{"compound": "H4 O4 P2 Sr1(100) surface", "space_group": "C2/c, #15", "system": "terminated by 2 H, with P beneath, from the bulk band edges", "method": "hybrid DFT (HSE06)", "electron affinity (EA) [eV]": -0.12}